Simulation summary

Formula & Case & Theory & Remark & Result \\
\hline
Ru substituting for Si at the coincidence interface of C54 TiSi2(001) with Ru(0001) & 1 solute atom per 0.79 nm², 1:3 surface cell match, 29.9° rotation, Ru strained by 2% and 1.4%, a < b < c setting & PBEsol & the same calculation in r2SCAN missed its lab check; an idealized interface, with no sites tried inside the Ru; the conductor would break within itself first & ΔW$_{sep}$ per solute atom (Rice-Wang), solute on the TiSi$_{2}$ fracture surface, negative for embrittlement -0.94 eV \\
pristine β-Ga$_{2}$O$_{3}$(010) & intact adsorbed MoO2Cl2, θ = 0.73 nm⁻² & r²SCAN on r²SCAN+rVV10 geometries & the surface is metastable, as it has a lower form; at best metastable, as a reacted form is lower & vacuum-level shift upon adsorption (vs. the adsorbate-free surface) 0.41 eV \\
amorphous InGaZnO_x (In/Ga/Zn molar ratio 3/1/1) & O vacancy holding one H (charge 0; as H on metal; the missing O was bonded to 1 In and 3 Zn; nearest metals Zn at 2.0 Å, Zn at 2.0 Å, In at 2.2 Å, Zn at 2.8 Å and In at 3.0 Å) & r2SCAN & not checked against measurements; a learned potential made the glass; it may ionize in a larger cell; this form is never the stable one in HSE06 & rms width of the whole ESR spectrum from In, Ga and H hyperfine coupling 325.5 mT; second-moment width √M$_{2}$ of the full In, Ga and H ESR hyperfine envelope omitting the nucleus with the largest share of M$_{2}$ 228.1 mT; fractional spin participation ratio in a supercell of approximately 170 atoms 0.060 \\
amorphous InGaZnO_x (In/Ga/Zn molar ratio 2/1/3) & Zn atom (bonded to 4 O; 3.19 Å from the defect) at interstitial H (charge +1; as a hydroxyl; nearest metals Zn at 2.2 Å, Zn at 2.4 Å, Zn at 2.4 Å, Zn at 2.5 Å and Zn at 3.2 Å) & LAK on r²SCAN geometries & such values missed their lab check; a learned potential made the glass; includes a lasting rearrangement of the glass & ⁶⁷Zn quadrupolar coupling constant C_Q -14.5 MHz \\
vitreous Hf$_{2}$Si$_{2}$O$_{5}$N$_{2}$ & reaction Si-N + H2 → Si-H + H-N of one molecule with one Si-N bond, at one 1.68 Å bond picked for a low transition state, with the attacked Si bonded to 2 O and 2 N, and the leaving N to 2 Si and 1 Hf at angles of 121° and 128° to the bond & r²SCAN+rVV10 & a learned potential made the glass; other bonds change too; the attacked bond doesn't fully break & zero-point energy correction to the transition-state energy relative to the free gas and the empty glass 0.15 eV; zero-point contribution to the energy of reaction (referenced to the isolated molecule and pristine glass) 0.25 eV \\
theta-aluminum oxide & H-Ga pair (H$_\text{i}$–Ga$_\text{Al}$), defect charge -1, C1 point symmetry & RPBE at r²SCAN's lattice & - & average distance between the defect H atom and 2 neighboring Al atoms 1.614 angstrom \\
the reaction CHCC* → CHC* + C* on Al-terminated NiAl(100) & - & RPBE//rev-vdW-DF2 & a much lower path may exist & reaction barrier measured from the adsorbed reactant 2.14 eV \\
aqueous-phase scission of the silicon–germanium bond in SiH$_{2}$(GeH$_{3}$)-GeH$_{3}$ (a molecular model for SiGe) by the F⁻ ion & 4 additional explicit water molecules, 1 M etchant, associative mechanism & r²SCAN-D4/SMD//B3LYP-D4 & this method missed its lab check; no saddle was found, so a constrained structure stands in for it & ΔG$_{TS2}$ relative to the free reactants (Si-Ge breaking, T = 25 °C) 72.2 kJ/mol; ΔG‡ for Si-O bond formation via TS3 measured from the separated reactants at 25 °C 74.1 kJ/mol \\